Compound, System, Theory, Result
[Ru(NH₂OH)(OH)(H₂O)₄]+ in water, "octahedral, singlet, ligand bound by 1 amine N, protonated at O on N; ligand, in any protonation state: hydroxylamine", B3LYP-D4/C-PCM with 12 explicit outer waters, average distance from ruthenium to the coordinated amino nitrogen 2.065 Å; mean bond length ⟨Ru–OH⟩ 2.124 Å; average Ru–OH₂ bond length 2.179 Å; no. of H-bonds donated to outer H₂O 9; number of H-bonds accepted by the solute from the outer waters 7
[Ru(NH₂OH)₂(H₂O)₄]²⁺ dissolved in water, "octahedral, singlet, ligand bound by 2 amine N, protonated at O on N ×2; ligand, in any protonation state: hydroxylamine", B3LYP-D4/C-PCM with 12 explicit outer waters, average distance from ruthenium to the coordinated amino nitrogen 2.072 Å; average Ru–OH₂ bond length 2.170 Å; no. of H-bonds donated to outer H₂O 10; number of H-bonds accepted by the solute from the outer waters 5